Computed values

the (102)[010] symmetric tilt grain boundary in C11b MoSi2; DFT (r2SCAN) (remark: a lower structure may exist); minimum Mo-Mo internuclear distance: 3.04 angstrom; shortest molybdenum-silicon distance: 2.46 angstrom; minimum Si-Si internuclear distance: 2.24 angstrom